Computed values

PBEsol+SOC run on Sc2PSe in Pmmn, +1.5% biaxial strain in the (001) plane finished: density of states within about 0.2 eV of the Fermi level = 0.365 states/eV per atom
OFR2 run on rutile tungsten(IV) oxide in P42/mnm, at 3 GPa finished: density of states within about 0.2 eV of the Fermi level = 0.292 states/eV per atom
HSE run on Zr2FeSi2 in C2/m finished: density of states within about 0.2 eV of the Fermi level = 0.292 states/eV per atom, shear modulus (Hill average) = 114.1 GPa, Young's modulus (Hill average) = 280.1 GPa, Poisson's ratio (Hill average) = 0.228, longitudinal speed of sound in a polycrystal = 7.232 km/s, transverse speed of sound in a polycrystal = 4.295 km/s
HSE run on Co2CuAl in P4/mmm (remark: doubtful: it relaxed to a cell whose proportions differ from the given one's by over 8%) finished: density of states within about 0.2 eV of the Fermi level = 0.245 states/eV per atom, spin polarisation near the Fermi level = -0.48 %, largest spin moment on one atom = 1.870 μB
r²SCAN run on CrPt5 in P4/mmm, -1% biaxial strain in the (001) plane finished: density of states within about 0.2 eV of the Fermi level = 1.087 states/eV per atom, spin polarisation near the Fermi level = 39.70 %, largest spin moment on one atom = 2.888 μB
r²SCAN run on CuGaMgTi in Pmmm finished: density of states within about 0.2 eV of the Fermi level = 0.535 states/eV per atom, mean Fermi velocity = 4.120 10⁵ m/s, shear modulus (Hill average) = 43.85 GPa, Young's modulus (Hill average) = 115.1 GPa, Poisson's ratio (Hill average) = 0.312, longitudinal speed of sound in a polycrystal = 5.398 km/s
LDA run on Mo2CuCo5 in Amm2 finished: density of states within about 0.2 eV of the Fermi level = 0.798 states/eV per atom
SCAN+rVV10 run on GeTaV in I4/mmm finished: density of states within about 0.2 eV of the Fermi level = 0.760 states/eV per atom
GAM run on Ca8Co in Fm-3m, +1.5% uniaxial strain along [110], other dimensions held (remark: doubtful) finished: density of states within about 0.2 eV of the Fermi level = 0.937 states/eV per atom
GGA-PBEsol run on C3Si7 in Cm, +1.6% biaxial strain in the (001) plane finished: density of states within about 0.2 eV of the Fermi level = 0.126 states/eV per atom, energy relative to the unstrained cell = 5.352 meV/atom, mean in-plane stress, positive in tension = 4.018 GPa
r²SCAN run on Cu2Se4Si in I-42m, +1.6% biaxial strain in the (110) plane finished: density of states within about 0.2 eV of the Fermi level = 0.810 states/eV per atom, energy relative to the unstrained cell = 2.126 meV/atom, mean in-plane stress, positive in tension = 1.070 GPa
LDA run on Al3CuNiPt in Pmm2, at 5 GPa finished: density of states within about 0.2 eV of the Fermi level = 0.419 states/eV per atom
BEEF-vdW run on VPt2SSe5 in P3m1, on the lattice of TaPt2SSe5 (remark: doubtful: it relaxed to a cell whose proportions differ from the given one's by over 8%) finished: density of states within about 0.2 eV of the Fermi level = 0.382 states/eV per atom, spin polarisation near the Fermi level = 55.18 %, largest spin moment on one atom = 1.337 μB
PBEsol+SOC run on BNi3Sr in Imma finished: density of states within about 0.2 eV of the Fermi level = 0.445 states/eV per atom
MS0 run on CuNiO2 in R-3m finished: density of states within about 0.2 eV of the Fermi level = 0.423 states/eV per atom, mean Fermi velocity = 2.782 10⁵ m/s, spin polarisation near the Fermi level = 100 %, largest spin moment on one atom = 1.156 μB
GGA-PBEsol run on GaRh6Ti in P4/mmm finished: density of states within about 0.2 eV of the Fermi level = 0.842 states/eV per atom
GGA-PBEsol run on SSbSc in P4/nmm, +1.5% uniaxial strain along [001] finished: density of states within about 0.2 eV of the Fermi level = 0.117 states/eV per atom, energy relative to the unstrained cell = 1.948 meV/atom, uniaxial stress, positive in tension = 1.989 GPa
HSE run on Nb2WSiGe5 in C2 finished: density of states within about 0.2 eV of the Fermi level = 0.222 states/eV per atom
rVV10 run on MoNbSe6W in P3m1 finished: density of states within about 0.2 eV of the Fermi level = 0.341 states/eV per atom, shear modulus (Hill average) = 29.44 GPa, Young's modulus (Hill average) = 73.86 GPa, elastic constant C11 = 156.4 GPa, elastic constant C12 = 44.67 GPa, elastic constant C13 = 16.93 GPa
LDA+SOC run on As2SSc3 in P-3m1 finished: density of states within about 0.2 eV of the Fermi level = 0.321 states/eV per atom
rev-vdW-DF2 run on BaInP in P63/mmc finished: density of states within about 0.2 eV of the Fermi level = 0.469 states/eV per atom
MVS run on ClFeS in C2/m finished: density of states within about 0.2 eV of the Fermi level = 0.814 states/eV per atom, spin polarisation near the Fermi level = 6.16 %, largest spin moment on one atom = 3.239 μB
r²SCAN run on Au4Ni3 in Cm, on the lattice of Rh4Ni3 finished: density of states within about 0.2 eV of the Fermi level = 1.101 states/eV per atom
r²SCAN run on Al4Au3Ru in P4/mmm, on the lattice of RuPt3Al4 finished: density of states within about 0.2 eV of the Fermi level = 0.355 states/eV per atom